r2SCAN+rVV10 shifted to the HSE06 gap predicts that C5H5NO3S [P21/c] has a refractive index along the b axis at 589 nm of 1.66, a real part of the refractive index at 589 nm with the electric field 6° off the a axis of 1.81 and a refractive index (589 nm, nearly ⊥ ab plane) of 1.92.